Computed values

diamond cubic silicon, substitutional vanadium, charge 0, spin 1/2, about D2d symmetry, nucleus: Si with 4 Si at 2.35 to 2.36 Å, 3.88 Å from the atom with the most spin, mean of 8 alike
functional: r2SCAN on HSE06 geometries
remark: the ground state is unsure; sensitive to the k-mesh; the isotropic part lacks core polarization
²⁹Si isotropic hf coupling (A_xx + A_yy + A_zz)/3: -17.8 MHz
²⁹Si anisotropic hyperfine parameter b (with A∥ = a + 2b): 0.32 MHz

beta-Si3N4 [P63/m], Ti on Si's site next to a vacancy of N, charge 0, spin 1/2, on the N site with 3 Si at a mean 1.73 Å, about Cs symmetry, nucleus: Si with 3 N at 1.73 to 1.77 Å, 2.66 Å from the atom with the most spin
functional: DD-PBE0 on HSE06 geometries
remark: the isotropic part lacks core polarization
²⁹Si isotropic hf coupling (A_xx + A_yy + A_zz)/3: -116 MHz
²⁹Si anisotropic hyperfine parameter b (with A∥ = a + 2b): -11.5 MHz